Simulation summary

compound	symmetry	method	V/N [Å³/atom]
KAu	Pm-3m	r2SCAN	30.2